First-principles data

Crystal & Space group & Theory & E_f [eV atom⁻¹] \\
\hline
Sb2GaN2As & P3m1 & MS-B86bl & 0.5 \\